Formula	Symmetry	System	Theory	Remark	Result
isolated Nb atom on unsupported graphene with a carbon divacancy	-	where it lands	r2SCAN+rVV10	-	Bader charge of Nb 1.70 e; Hirshfeld moment of Nb 0.69 μB; net spin moment 1 μB; shortest Nb-C distance 2.09 Å
N2 adsorbed on Si-terminated CoSi2(111)	-	-	rev-vdW-DF2	-	zero-point energy change on adsorption 0.02 eV; net Bader charge on the adsorbate -0.03 e; work function change on adsorption (one adsorbate per 1.12 nm²) -0.01 eV; highest harmonic wavenumber of the adsorbate 2345 cm-1
Mo(110) with 5.4×10¹⁴ Cl/cm² on its terrace	-	etch step *MoO2 + *Cl → MoO2Cl(g) (the Mo is an adatom, and takes Cl from the terrace), 1.12 nm² cell	r2SCAN+rVV10	not checked against measurements; the open-shell product is less sure; the product is barely a minimum	desorption energy of the gaseous product 5.00 eV
Mg substituting for Al at the Σ3 (112)[1-10] symmetric tilt grain boundary in CsCl-type RuAl	-	1.15 solute atoms per nm²	PBEsol + Landauer transport	the same calculation in r2SCAN missed its lab check on pure metals' clean boundaries; may not be converged	specific resistance added to the clean boundary's 0.021 fΩ m²; specific resistance 0.643 fΩ m²; mean electron reflection probability 46.7 %; Landauer conductance per area 0.7271 ×10¹⁵ S/m²
amorphous oxide with a metal composition of In:Ga:Zn = 1:2:1	-	O atom (bonded to 3 In and 1 Zn; 3.80 Å from the defect) at an O vacancy (charge +2; the missing O was bonded to 1 In, 1 Ga and 1 Zn; nearest metals Zn at 2.1 Å, Ga at 2.7 Å, In at 2.9 Å, Zn at 3.4 Å and Ga at 3.5 Å)	LAK on r2SCAN geometries	such values missed their lab check; a learned potential made the glass; includes a lasting rearrangement of the glass	quadrupole coupling C_Q of ¹⁷O -2.63 MHz
SiMe3(OMe) adsorbed on bare RuO2(110)	-	coverage 0.85 per nm², intact	rev-vdW-DF2	the same calculation in r2SCAN+rVV10 missed its lab check; at best metastable, as a reacted form is lower in r2SCAN+rVV10	adsorption energy (negative if bound) -1.77 eV
non-crystalline InGaZnO4 with 6.9 surface OH groups per square nanometer	-	reaction O-H* + HfCl4 → O-HfCl3* + HCl at a full inhibitor layer of butanethiol (bound by BuSH + OH* → C4H9S* + H2O; 5.2 per nm²), 1.16 nm² cell	HSE06-D3(BJ)//r2SCAN+rVV10	not checked against measurements; one patch of a glass that a learned potential made; the slab has a lower form	reaction energy (from the separated reactants to the separated products) -0.78 eV
V_O with NH added, near the amorphous Al2O3/amorphous In3GaZn2O8 interface	-	0.4 Å into the amorphous In3GaZn2O8 from interface 1	HSE06	one site in one model; this method missed its lab check	isotropic N-14 hyperfine coupling of the atom with the most spin (charge state +1) 28.6 MHz
neutral F atom interacting with a neutral V atom in vacuum	-	lowest electronic state found, spin-unrestricted	scalar-relativistic r2SCAN	-	net number of unpaired spins (1 Å apart) 2; net number of unpaired spins (1.1 Å apart) 2; net number of unpaired spins (1.2 Å apart) 2; net number of unpaired spins (1.3 Å apart) 4; net number of unpaired spins (1.4 Å apart) 4; net number of unpaired spins (1.5 Å apart) 4
(101)-oriented α-cristobalite SiO2 with 4.9 × 10¹⁴ single ≡Si-OH groups per cm²	-	ordered monolayer of the silanetriol C8H20O3Si (O-H* + R-Si(OH)3 → O-Si(OH)2R* + H2O, R = octyl), 2.45 molecules per nm², 1 per cell	optB88-vdW on rev-vdW-DF2 geometries	not checked against measurements; the silanes aren't cross-linked	reaction energy per molecule (from the uncoated surface and the gas, negative if favourable) -1.71 eV
a free-standing (011) film of 8 cation layers cut from monoclinic (P21/c) Hf0.5Zr0.5O2	-	Hf and Zr in alternate planes, at -3% biaxial strain, bare	r2SCAN+rVV10	not checked against measurements	mean cation Bader charge in cation layer 1 (counted from the face with the higher vacuum level) 2.58 e; mean cation Bader charge in cation layer 2 (counted from the face with the higher vacuum level) 2.62 e; mean cation Bader charge in cation layer 3 (counted from the face with the higher vacuum level) 2.66 e; mean cation Bader charge in cation layer 4 (counted from the face with the higher vacuum level) 2.65 e; mean cation Bader charge in cation layer 5 (counted from the face with the higher vacuum level) 2.65 e; mean cation Bader charge in cation layer 6 (counted from the face with the higher vacuum level) 2.66 e
beta-Ga2O3	-	Te(O) center, on the O site with 3 Ga neighbours at a mean 1.91 Å, net spin 0 μB at charge +6 and 1 μB at charge +5, in a metastable form at charge +6	DD-r2SCAN	it has rearranged away from the named sites; the same atoms are lower as another defect; one charge is never the lowest (negative U); an unsure charge correction; the host also self-traps holes; such barriers missed their lab check, and real ones can be far lower	classical capture barrier from the configuration-coordinate curves (hole capture at charge +5) 0.00 eV; Marcus capture barrier (hole capture at charge +5) 0.01 eV
amorphous oxide with a metal composition of In:Ga:Zn = 1:1:2	-	O atom (bonded to 2 Ga and 1 Zn; 3.01 Å from the defect) at interstitial H (charge +1; as a hydroxyl; nearest metals Ga at 2.4 Å, Ga at 2.6 Å, In at 2.8 Å, Zn at 3.1 Å and In at 3.3 Å)	r2SCAN	not checked against measurements; a learned potential made the glass; without the cell's charged background, about 0.2 eV higher per unit of positive charge; with the core hole its sign may differ	initial-state O 1s binding-energy shift (relative to its element's mean in the defect-free film) 0.15 eV; initial-state O 1s binding-energy shift (relative to the same atom without the defect) -0.02 eV
Lu2Pd2In	P4/mbm, no. 127	r2SCAN structure	r2SCAN + Boltzmann transport with a constant mean free path	this method missed its lab check; the bands' parts of the mean Hall coefficient nearly cancel, so unequal scattering could change even its sign	apparent carrier density from the size of the mean Hall coefficient at 295 K 3.79 ×10²² cm⁻³; Hall mobility at 295 K per nm of mean free path 0.842 cm²/(V s)
Rh(111) with 4.0×10¹⁴ Cl/cm² on its terrace	-	etch step *RhCl + *Cl → RhCl2(g) (the Rh is an adatom, and takes Cl from the terrace), 0.99 nm² cell	rev-vdW-DF2//r2SCAN+rVV10	not checked against measurements; a higher saddle may lie on the way; its electronic state is in doubt; r2SCAN+rVV10's magnetism here may be an artefact	activation barrier 0.07 eV; reverse barrier (from the adsorbed products) 0.34 eV
H at an interstitial site in amorphous In-Si oxide (In:Si = 5:1 at. ratio)	-	charge +1, as a hydroxyl whose O is bonded to In at 2.29 Å, In at 2.29 Å, In at 2.36 Å, with the next O 1.89 Å from H	r2SCAN	a learned potential made the glass; this method's wavenumbers just missed their lab check	harmonic O-H stretch wavenumber 3329 cm-1; O-H bond length 0.985 Å; Bader charge of H 0.60 e
the gas-phase dissociative ionization e⁻ + AlMe2(GeH3) → AlMe(GeH3)⁺ + CH3 + 2 e⁻	-	-	CCSD(T)//ωB97X-D3(BJ)	not checked against measurements	thermochemical threshold energy at 0 K 9.70 eV
bimolecular gas-phase exchange Al(CH3)2Cl + Zn(C2H5)2 → Al(C2H5)(CH3)Cl + Zn(C2H5)(CH3)	-	-	r2SCAN-D4//ωB97X-D3(BJ)	not checked against measurements	reaction enthalpy at 298 K -2.4 kJ/mol
YAG (Y3Al5O12)	Ia-3d	Ge on Y's site	DD-RSH-CAM	the host's gap may be too wide; this method missed its lab check	transition level above valence band (+1/-1) 4.56 eV; transition level below conduction band (+1/-1) 3.53 eV
gas-phase ion-pair formation e⁻ + GaMe(tBu) → Ga(tBu)⁺ + CH3⁻ + e⁻	-	-	r2SCAN-D4//ωB97X-D3(BJ)	not checked against measurements	thermochemical threshold energy at 0 K 8.27 eV
Cu adatom at a close-packed step on Cu(100) with Ag at alternate step-edge sites	-	-	r2SCAN+rVV10	this method missed its lab check on metal adatoms; the adatom is metastable, as it's lower once it enters or rearranges the surface; the added element's arrangement is assumed	adsorption energy at the step's foot, from the free atom (negative if bound) -3.920 eV
added oxygen atom in amorphous Ru70Ta30	-	mean over cells, without zero-point energy	RPBE on rescaled r2SCAN geometries	not checked against measurements; a most stable site has a host atom moved to another place, and a lower one may have been missed; a learned potential made the glass	solution energy at the most stable site (per atom, from triplet O2 gas) -2.11 eV
gaseous InMe(NEt2)	-	name: (diethylamido)(methyl)indium	ωB97X-D3(BJ)	-	zero-point energy 4.733 eV
B33 HfNi	Cmcm	r2SCAN structure, axes a < c < b	r2SCAN + SOC + Boltzmann transport with a constant relaxation time	the same calculation in r2SCAN missed its lab check on Hall coefficients for a constant mean free path; a component's sign depends on the scattering that is assumed	ordinary weak-field Hall coefficient at 295 K (negative if electron-like) (field along a) -3.76 ×10⁻¹⁰ m³/C; ordinary weak-field Hall coefficient at 295 K (negative if electron-like) (field along b) 0.288 ×10⁻¹⁰ m³/C; ordinary weak-field Hall coefficient at 295 K (negative if electron-like) (field along c) -2.84 ×10⁻¹⁰ m³/C; ordinary weak-field Hall coefficient at 295 K (negative if electron-like) (averaged over directions) -2.11 ×10⁻¹⁰ m³/C
the transition state of the gas-phase reaction CoCp(CO)2 + SiH(NH2)3 → CoH(CO)2 + Si(NH2)3(cyclo[CHCHCHCHCH])	-	triplet path; second reactant: a molecular model of a hydride on nitride; surface modeled: silicon nitride	ωB97X-D3(BJ)	another of the model's groups binds in the highest saddle, which may lie too low	C-Si Mayer bond order (additional bond between the two reactants) 0.16; total Hirshfeld charge on the first reactant's atoms 0.01 e; net spin population on the first reactant's atoms 1.88
Σ17 (530)[001] symmetric tilt grain boundary in CsCl-type NiAl	-	-	r2SCAN + Landauer transport	this method missed its lab check on pure metals' clean boundaries	specific resistance 0.793 fΩ m²; mean electron reflection probability 44.8 %; Landauer conductance per area 0.5647 ×10¹⁵ S/m²
ZrCu4Ag	F-43m, no. 216	r2SCAN structure	HSE06 + Boltzmann transport with a constant mean free path	the same calculation in r2SCAN missed its lab check; the mean Hall coefficient's sign depends on the scattering that is assumed	apparent carrier density from the size of the mean Hall coefficient at 295 K 3.46 ×10²² cm⁻³; Hall mobility at 295 K per nm of mean free path 1.60 cm²/(V s)
D022 Al3Hf(112) with one adsorbed N atom per cell	-	116 Å² surface cell	PBEsol + Boltzmann transport	the same calculation in r2SCAN missed its lab check on pure metals	diffuseness 1 - p of electron scattering (share of drift momentum lost, 0 if specular) 0.895; added resistivity times thickness per surface of a thick film (averaged over current directions) 23.65 μΩ cm nm; added resistivity times thickness per surface of a thick film (current along [11-1]) 29.92 μΩ cm nm; added resistivity times thickness per surface of a thick film (current along [1-10]) 17.41 μΩ cm nm; diffuse-scattering cross-section per defect 21.1 Å²; rise in resistivity times thickness over the clean surface's, scaled to one defect per nm² 5.57 μΩ cm nm
amorphous oxide with a metal composition of In:Ga:Zn = 5:1:6	-	Ga atom (with a share of the trapped electrons; neighbours O at 1.96, 1.97 and 1.99 Å; nearest metal Zn at 2.54 Å; 1.52 Å from the defect) at an O vacancy (charge 0; the missing O was bonded to 1 In, 1 Ga and 1 Zn; nearest metals Ga at 1.5 Å, Zn at 1.7 Å, In at 2.4 Å, Zn at 3.2 Å and In at 3.7 Å)	LAK ΔSCF on r2SCAN geometries	not checked against measurements; a learned potential made the glass	core-level Ga 2p binding-energy shift (relative to its element's mean in the defect-free film) -0.31 eV
V	Im-3m, no. 229	N at a vacancy trap site, N next to 5 V	r2SCAN+rVV10 on rescaled r2SCAN geometries	not checked against measurements; run without spin, though r2SCAN would give the crystal moments; a site further from the vacancy may bind it more	binding energy of interstitial N to the vacancy (positive if they attract, without zero-point energy) -0.14 eV; binding energy of interstitial N to the vacancy (positive if they attract, with zero-point energy from r2SCAN) -0.14 eV
bilayer of MoSSe (Se-Mo-S from the bottom) on MoSe2 in AbA AcA stacking	-	sites lettered from the bottom, anions in capitals, strained to a common lattice	optB86b-vdW	not checked against measurements; sensitive to the choice of valence shells	energy relative to AbA BaB stacking 72.00 meV per unit cell; interlayer spacing between the facing atomic planes 3.766 Å
gaseous InCl3(PMe3)⁻	-	doublet, anion of: trichloro(trimethylphosphine)indium	ωB97X-D3(BJ)	-	In-Cl distance (center to ligand) 2.556 Å; In-P distance 2.627 Å; smallest Cl-In-Cl angle 117 degrees; largest Cl-In-Cl angle 118 degrees; Cl-In-P angle 81 degrees